DFT results

cubic ordered CdTe0.75S0.25 (space group Pm-3m, #221) by DFT (PBEsol) (remark: doubtful: the cell and its end members may not have kept one structure) -> ΔE_mix vs. Fm-3m CdTe and Fm-3m CdS 62.34 meV atom⁻¹